Calculated properties

Crystal; Space group; Method; Result
Tl2Zr4N3; R-3m, #166; r²SCAN; "density 9.28 g/cm3; cohesive energy per atom 5.91 eV/atom; DOS(EF) 0.358 per eV per atom"
ordered Cs2Ba0.5Ca0.5H4(1 0 0); Cmmm, #65; r²SCAN; ionization potential 3.91 eV
Ta3NbPbB4; Immm, #71; r²SCAN; V/N 13.4 Å³ per atom
Ni6Hg2Cd2Zn3Al2; I4/mmm; r²SCAN; magnetic moment per atom 0.00 μB per atom